Simulation summary

r2SCAN run on Mo (Im-3m), substitutional-interstitial Cl-H pair (Cl on the Mo site), supercell of 108 sites, d_pair = 2.17 Å, no host neighbors in common, CN(H–Mo) = 3 finished: nearest H–Mo separation = 1.84 Å